First-principles data

Task: estimate the LDA result for InZnCsBr2Cl4 (C2, monoclinic) (remark: doubtful: it includes the strain energy of another functional's geometry).
Answer: energy of mixing from CsZnInCl6 and CsZnInBr6 in the P312 structure -1.948 meV/atom